Simulation summary

Q: What does DFT (r2SCAN) give for PdHf8Ge4Te8 in R-3m?
A: The bulk modulus K is 59 GPa.

Task: estimate the DFT (r2SCAN) result for AuTiRuO6 in P2/m (remark: the magnetic order is undecided).
Answer: total magnetic moment per atom 0.0 Bohr magnetons per atom

Q: What does DFT (r2SCAN) give for Ta6W5Hg2 in I4/mmm, No. 139?
A: The atomic volume is 18 A^3/atom.

Q: What does DFT (PBEsol) give for Sr8Cu4(NO4)(AsO4)7 in Pm, No. 6?
A: The total magnetic moment per atom is 0.0 Bohr magnetons per atom.